Simulation summary

* decomposition of HCOOH* to CHOH* + O* over Ru(0001) in the presence of coadsorbed cyclopentadienyl (Cp) at 1.9 nm⁻², supercell area of 1.59 nm²: r2SCAN+rVV10//rev-vdW-DF2 (remark: the same calculation in rev-vdW-DF2 missed its lab check on clean surfaces' barriers; any barrier to entering the layer is left out) saddle-point energy with respect to the gaseous reactant -0.22 eV